Q: What does r2SCAN give for an O atom (neighbours Zn at 1.99 Å (which has 4 O), Zn at 2.00 Å (4 O), Ga at 2.06 Å (5 O), In at 2.25 Å (5 O); 2.3 Å from the defect) at an O vacancy (charge +2; the missing O was bonded to 1 In, 1 Ga and 2 Zn; nearest metals Zn at 1.8 Å, Zn at 1.8 Å, Ga at 2.7 Å, In at 3.0 Å and Zn at 3.0 Å) in InGaZnO₄ (amorphous, quench rate = 3 K/ps) (remark: such values missed their lab check; a learned potential made the glass; includes a lasting rearrangement of the glass; the sign means little, as η is near 1)?
A: The nuclear quadrupole coupling constant C_Q of ¹⁷O is 2.83 MHz and the EFG asymmetry parameter η is 0.89.